DFT results

the ZnO (10-10)–VNi2 interface was studied in r²SCAN with HSE06 band edges (remark: this method failed its lab check), where its Ec − EF at the interface equals -0.13 eV and its EF − Ev at the interface equals 2.63 eV.
ErNiSb (100) [F-43m] with a Pt (100) [Fm-3m] overlayer was studied in r²SCAN+rVV10 with HSE06 band edges (remark: this method failed a lab check: a barrier's change between two metals on one substrate; 4f levels left out), where its Ec − EF at the interface equals 0.21 eV and its EF − Ev at the interface equals 0.19 eV.
the diamond (001)–ErSi interface was studied in r²SCAN with HSE06 band edges (remark: this method failed its lab check; 4f levels left out), where its Ec − EF at the interface equals 4.44 eV and its EF − Ev at the interface equals 0.85 eV.
Ca4As2O (001) [I4/mmm] with a Pt (100) [Fm-3m] overlayer was studied in r²SCAN+rVV10 with HSE06 band edges (remark: this method failed a lab check: a barrier's change between two metals on one substrate), where its Ec − EF at the interface equals 0.54 eV and its EF − Ev at the interface equals 1.32 eV.
Within r²SCAN+rVV10 with HSE06 band edges, BN (100) [F-43m] with a VN (100) [Fm-3m] overlayer (remark: this method failed a lab check: a barrier's change between two metals on one substrate) is found to have an Ec − EF at the interface of 4.20 eV and an EF − Ev at the interface of 1.59 eV.
Within r²SCAN with HSE06 band edges, the CdTe (001)–Rh2Si interface (remark: this method failed a lab check: a barrier's change between two contacts on one III–V crystal; this method failed a lab check: a barrier's change between two nitrides or other such compounds on Si or Ge) is found to have an Ec − EF at the interface of 0.75 eV and an EF − Ev at the interface of 0.49 eV.
Within r²SCAN+rVV10 with HSE06 band edges, AgScSe2 (10-12) [P-3m1] with a NdZn (110) [Pm-3m] overlayer (remark: this method failed a lab check: a barrier's change between two metals on one substrate; 4f levels left out) is found to have an Ec − EF at the interface of 0.21 eV and an EF − Ev at the interface of 1.14 eV.
the a-Ta0.9Sr0.1O2.35/GaN interface was studied in r²SCAN with hybrid band edges (remark: a learned potential made the glass; this method failed a lab check: barrier for electrons), where its electron tunneling barrier equals 1.43 eV.
Within r²SCAN+rVV10 with HSE06 band edges, Lu2SiO5 (20-1) [C2/c] with a Ba3SnO (110) [Pm-3m] overlayer (remark: this method failed a lab check: a barrier's change between two metals on one substrate) is found to have an Ec − EF at the interface of 1.22 eV and an EF − Ev at the interface of 5.29 eV.
Within r²SCAN with HSE06 band edges, Pt2Ge on Ge(111) is found to have an Ec − EF at the interface of 0.73 eV and an EF − Ev at the interface of -0.08 eV.
Within r²SCAN with HSE06 band edges, LuB2 on GaP(110) (remark: this method failed its lab check) is found to have an Ec − EF at the interface of 1.14 eV and an EF − Ev at the interface of 1.10 eV.
Within r²SCAN with HSE06 band edges, the InAlAs2 (001)–Ir interface (remark: this method failed a lab check: a barrier's change between two contacts on one III–V crystal; this method failed a lab check: a barrier's change between two nitrides or other such compounds on Si or Ge) is found to have an Ec − EF at the interface of 0.34 eV and an EF − Ev at the interface of 1.02 eV.